{"formula": "Ga", "sg": "Cmcm", "case": "(010) surface, 12.0-Å-thick slab", "xc": "HSE", "work function [eV]": 4.4, "experimental value": "Ga (Cmce): work function 4.12 eV (photoelectric)"}
{"formula": "Ir2Cu3", "sg": "R-3m", "case": "(10-11) surface, 9.2 Å film", "xc": "GGA-PBEsol", "work function [eV]": 5.0}